Computed values

We ran PBEsol on Na$_2$ClF (P4/mmm) and found that its bulk modulus B is 32 GPa.
We ran PET-MAD-S 1.6 (machine-learned potential) on TaNb$_2$CN$_2$ (P$\bar{6}$m2) and found that its bulk modulus B is 267 GPa.
When Sc$_3$AlN$_4$ (I4/mmm) is calculated with PBEsol, the theoretical smallest valence-to-conduction band gap at the same k-point is 0.247 eV.
We ran PBEsol on Tl$_2$Bi$_2$Te$_3$Se (Cm) and found that its average distance from Se to its 6 nearest neighbors is 3.090 angstrom and its average distance from Te to its 6 nearest neighbors is 3.233 angstrom.